Ti3VAl2C2 in P3m1
functional: OFR2
volume: 13.2 A^3/atom

SrScGa in No. 129
functional: rev-vdW-DF2
average DOS within approximately ±0.4 eV of the Fermi level: 0.659 states/eV per atom